Calculated properties

formula	symmetry	system	functional	remark	result
Cd3ZnS3Te	#156	Ga_Zn, 1 of 4 replaced	HSE06 hybrid DFT	-	calculated energy separation between the highest filled and lowest empty states 0.000 eV
Zr3Ge2SiN8	#44	In_Zr (6-fold site), 1 of 6 replaced	HSE03	-	calculated energy separation between the highest filled and lowest empty states 0.000 eV
BaRh2F12	#2	Vac_Rh×, 30-site supercell	r2SCAN+rVV10	-	calculated energy separation between the highest filled and lowest empty states 0.017 eV
InGa4Al2N7	#8	Vac_N× (site 3 of 7), 42-site supercell	HSE06 hybrid DFT	-	calculated energy separation between the highest filled and lowest empty states 0.000 eV
O1-NiO2	-	Br_O, 16.7% Br doping	PBEsol0	-	calculated energy separation between the highest filled and lowest empty states 0.000 eV; net spin magnetic moment per cell 1 μB; largest local magnetic moment (spin contribution) 0.555 μB
CrHfCN	#8	Vac_C×, 32-site supercell	DFT (PBEsol)	doubtful: the moment doesn't fit the electron count, so bands are partly filled on this k-mesh	calculated energy separation between the highest filled and lowest empty states 0.000 eV
Pt3BSi8P6	P1	far pair	r2SCAN meta-GGA	-	calculated energy separation between the highest filled and lowest empty states 0.000 eV
SnGeSi4	#6	B_Si (site 4 of 8), 1 of 16 replaced	r2SCAN+rVV10	-	calculated energy separation between the highest filled and lowest empty states 0.000 eV
In5Ga2As3Sb4	#8	Vac_As× (next to 4 In), 42-site supercell	DFT-LDA	-	calculated energy separation between the highest filled and lowest empty states 0.000 eV
wolframite-type ScNbO4	#13	Li_Nb, 1 of 4 replaced	r2SCAN-L	-	calculated energy separation between the highest filled and lowest empty states 0.718 eV
ZrPdAs	P63/mmc	Ti substituting for Zr (site 1 of 2), 1 in 16	MS-B86bl	doubtful: the moment doesn't fit the electron count, so bands are partly filled on this k-mesh	calculated energy separation between the highest filled and lowest empty states 0.000 eV
KCr3S5	C2/m	Mn substituting for Cr (site 1 of 4), 1 in 12	DFT (PBEsol)	not the ground state; doubtful: it relaxed to a cell whose proportions differ from the given one's by over 8%	calculated energy separation between the highest filled and lowest empty states 0.000 eV